Calculated properties

Formula; Symmetry; System; Functional; Surface energy [J/m²]
Bi3SbSe3Te3; Cm; (010) surface, 6.3 Å film; PBEsol; 0.4